Computed values

crystal & space group & functional & result \\
\hline
rocksalt scandium monoantimonide & Fm$\bar{3}$m, no. 225 & r²SCAN+rVV10 & Drude plasma energy ħΩ_p 2.72 eV; rms band velocity at the Fermi level 7.06 ×10⁵ m/s; ρ$_{0λ}$ product 47.6 ×10⁻¹⁶ Ω m² \\
Bi2 Si2 Ti5 & Cmce, no. 64 & r²SCAN & Drude plasma energy ħΩ_p 1.76 eV; rms band velocity at the Fermi level 1.66 ×10⁵ m/s; ρ$_{0λ}$ product 29.8 ×10⁻¹⁶ Ω m²; minimum plasma frequency 1.59 eV; maximum plasma frequency 1.93 eV; ρ × λ (best axis) 27.2 ×10⁻¹⁶ Ω m² \\